According to ωB97M-V/C-PCM//B3LYP-D4, the aqueous cleavage of the Si-O bond of Si(CH3)2-O in the ring Si(CH3)2O(SiH2O)3 (a cluster model of a low-k organosilicate) by acid hydrolysis with H3O⁺ (3 extra explicit H2O, [etchant] = 1 M, associative pathway) (remark: this method missed its lab check; a structure keeps a stray imaginary mode; probably too high, as the hydronium must stay beside the bond) has a ΔG(separated reactants → intermediate adduct) at 25 °C of 102.6 kJ/mol.

At the LC-ωPBE-D3(BJ)/SMD//B3LYP-D4 level, the aqueous cleavage of the Si-Br bond of Si(SiH3)3-Br (a cluster model of silicon after a halogen's etch) by HF2⁻ (no further explicit waters, etchant at 1 mol/L, associative path) (remark: this method missed its lab check; with so few waters the separated reactants lie too high, so the etchant seems too reactive) shows a ΔG(separated reactants → intermediate adduct) at 25 °C of -15.3 kJ/mol and a Gibbs free energy change from the separated reactants to the product complex at 25 °C of -28.8 kJ/mol.

According to LC-ωPBE-D3(BJ)/SMD//B3LYP-D4, Si-Si oxidation in SiH(SiH$_{3}$)F-SiH$_{3}$ (Si cluster model) by aqueous H$_{2}$O$_{2}$ + HF (3 additional explicit water molecules, 1 M preassociated etchant, stepwise oxidation) (remark: this method missed its lab check) has a ΔG(separated reactants → intermediate adduct) at 25 °C of 40.5 kJ/mol, a G(TS2) − G(separated reactants), 2 Si–O bonds form, Si–Si breaks, O–O breaks, 25 °C of 97.8 kJ/mol and a Gibbs free energy change from the separated reactants to the product complex at 25 °C of -502.4 kJ/mol.

At the r2SCAN-D4/SMD//B3LYP-D4 level, the aqueous cleavage of the Ga-As bond of Ga(OH)2(H2O)-AsH2 (a cluster model of GaAs) by acid hydrolysis with H3O⁺ (2 further explicit waters, etchant at 1 mol/L, hydrolysis) (remark: this method missed its lab check; includes the metal's uptake of water; the metal may hold too few waters) shows a Gibbs free energy of the intermediate (bond intact, no new ligand other than water on the metal) relative to the separated reactants at 25 °C of 0.7 kJ/mol and a Gibbs free energy change from the separated reactants to the product complex at 25 °C of -5.5 kJ/mol.

According to PBE0-D3(BJ)/SMD//B3LYP-D4, wet-chemical Si-H bond oxidation by aqueous PAA (peracetic acid) in a Si(SiH$_{3}$)(OH)$_{2}$-H cluster representing silicon (3 extra explicit H2O, [etchant] = 1 M, multistep oxidation pathway) (remark: this method missed its lab check) has a ΔG(separated reactants → intermediate adduct) at 25 °C of 50.3 kJ/mol and a G(TS2) − G(separated reactants) at 25 °C (TS2: H–O formation, Si–H and O–O cleavage) of 78.8 kJ/mol.

At the r2SCAN-D4/SMD//B3LYP-D4 level, the reaction of H$_{3}$PO$_{4}$ with WO$_{2}$(OH)–OWO$_{2}$OH (model compound for WO$_{3}$) that cleaves the W–O linkage in aqueous solution (3 additional explicit water molecules, 1 M etchant, pathway in which the metal first binds the incoming group) (remark: this method missed its lab check; includes the metal's uptake of water; the metal may hold too few waters; forms with a further bridge, which can be much lower, were left out) shows a ΔG of the intermediate vs. separated reactants (bond intact, new ligand other than H2O on the metal, 25 °C) of -51.1 kJ/mol, a ΔG$_{TS2}$ relative to the free reactants (W-O breaking, T = 25 °C) of -2.2 kJ/mol and a Gibbs free energy change from the separated reactants to the product complex at 25 °C of -31.3 kJ/mol.